DFT results

A Ga atom (bonded to 5 O; 3.68 Å from the defect) at interstitial H (charge -1; as H on metal; nearest metals In at 1.9 Å, In at 1.9 Å, Ga at 2.8 Å, Ga at 2.8 Å and Zn at 3.2 Å) in non-crystalline InGaZnO4 was studied in r2SCAN meta-GGA (remark: such values missed their lab check; a learned potential made the glass; usually not the lowest form at this charge; includes a lasting rearrangement of the glass), where its quadrupole coupling C_Q of ⁷¹Ga equals -9.5 MHz and its field-gradient asymmetry η equals 0.33.